First-principles data

We ran PBEsol on Zn₃PdNi₂Rh₃Al₃ [Imm2, No. 44] (remark: doubtful: the cell and its end members may not have kept one structure) and found that its ΔH_mix relative to AlRhPdZn (F4̄3m) and AlRhNiZn (F4̄3m) is 2.829 meV per atom.